Calculated properties

With HSE06 hybrid DFT, we obtain for the (100) surface plane of K2NiF4-type Ca₂SiO₄ (slab thickness = 7.1 Å) a calculated smallest direct gap of 4.513 eV.
With DFT-LDA, we obtain for the (100) surface plane of WCo₂Pt (I-4m2) (slab thickness = 7.3 Å) a net magnetic moment of 0.43 μB per atom.
With HSE06 hybrid DFT, we obtain for an Ag dopant on a Pt site in RuPtNi₂Al₄ (P4/mmm) (on 1 of 4 sublattice sites) (remark: doubtful: it includes the strain energy of another functional's geometry) a substitution energy of 2.94 eV.
Calculations on a sheet of MnBr₂ (P6₃mc) (1-layer) with EV93 yield a largest spin moment on one atom of 4.466 μB.
Calculations on HfNb₂Ga₂ (P4/mbm) with vdW-DF-C09 (remark: doubtful: it includes the strain energy of another functional's geometry) yield a formation energy of -0.41 eV per atom.
Calculations on Sc₂PtNiZn₄ (Amm2) with r2SCAN+rVV10 yield a volume of 15.9 Å³ per atom.
Calculations on a Zn dopant on an Al site (site 1 of 2) in TiPd₄Al₃ (R-3m) (on 1 of 12 sublattice sites) with HSE06 hybrid DFT yield a density of states within about 0.4 eV of the Fermi level of 0.351 states/eV per atom.
Calculations on MgAg₈In₂ (C2/m) with DFT (PBEsol) yield a density of states within about 0.4 eV of the Fermi level of 0.273 states/eV per atom.
Calculations on a neutral Ga monovacancy (site 2 of 3) in InGa₃PAs₃ (R3m) (32-site supercell) with AK13 yield a calculated widest gap near the Fermi level of 1.146 eV and a calculated gap between filled and empty levels of 0.000 eV.
Calculations on the (100) surface plane of Cs₂CaCl₂I₂ (I4/mmm) (slab thickness = 13.5 Å) with PBEsol+D3(BJ) yield an electron affinity of 0.91 eV.
With PET-OMat-S (machine-learned potential), we obtain for a vanadium dopant on an Al site in tau-MnAl (P4/mmm) (on 1 of 16 sublattice sites) a substitution energy of 0.39 eV.
Calculations on neutral Hf on the Sc site in ScHfMo₄ (F-43m) (24-atom simulation cell, with respect to the elemental phases) with DFT (PBEsol) yield a formation energy of -0.51 eV.
Calculations on Ti₄RuAlN₂ (P-6m2) with r2SCAN meta-GGA yield a lattice constant a of 2.956 Å and a lattice constant c of 13.32 Å.
With mBEEF, we obtain for a Ni dopant on a Nb site in rhombohedral perovskite KNbO₃ (11.1% Ni doping) a calculated widest gap near the Fermi level of 1.330 eV and a calculated gap between filled and empty levels of 0.000 eV.
Calculations on the (001) surface plane of K₂MgH₄ (I4/mmm) (slab thickness = 13.4 Å) with TASK yield an ionization potential of 3.68 eV.
Calculations on Hf₃ZrTi₂S₄Se₈ (P1) with r2SCAN+D3(BJ) yield a volume of 23.3 Å³ per atom.
With DFT-LDA, we obtain for a neutral Si monovacancy (site 3 of 3) in Si₃CGe₂ (Cm) (36-site supercell) a density of states within about 0.4 eV of the Fermi level of 0.172 states/eV per atom.
Calculations on Li₃Nb₂VCo₃Al₃ (Cc) with DFT (PBEsol) yield a shear modulus (Hill average) of 86.65 GPa, a Young's modulus (Hill average) of 214.6 GPa, a highest zone-centre vibration of the computed cell of 517.5 cm⁻¹, a Poisson's ratio (Hill average) of 0.238, a longitudinal speed of sound in a polycrystal of 6.725 km/s and a transverse speed of sound in a polycrystal of 3.943 km/s.
Calculations on RhPtSi (F-43m) with PBEsol+DMFT yield a largest lasting moment of a d shell in the paramagnet of 0.030 μB and a largest instantaneous moment of a d shell of 1.160 μB.
With r2SCAN meta-GGA, we obtain for a Ti dopant on a Ta site in Ba₃Ta₂O₈ (R-3m) (on 1 of 4 sublattice sites) a lattice constant a of 6.048 Å, a lattice constant c of 21.35 Å, a mean distance from the doped site to its 4 nearest neighbours of 1.815 Å and a change in volume per atom of -0.824 %.
With MGGAC, we obtain for SrN₆ (Fddd) a calculated band gap of 4.53 eV.
Calculations on the (010) surface plane of SrPd₂Al (Pmmn) (slab thickness = 10.3 Å) with mBEEF (remark: doubtful) yield a density of states within about 0.2 eV of the Fermi level of 0.366 states/eV per atom.
With HSE06 hybrid DFT, we obtain for the (100) surface plane of GaB₄As₅ (Imm2) (slab thickness = 5.2 Å) (remark: doubtful: it includes the strain energy of another functional's geometry) a surface energy of 1.21 J/m².
With r2SCAN meta-GGA, we obtain for Ta₂CrS₆ (C2/m) a density of states within about 0.2 eV of the Fermi level of 0.263 states/eV per atom, a spin polarisation near the Fermi level of -47.84 % and a largest spin moment on one atom of 2.649 μB.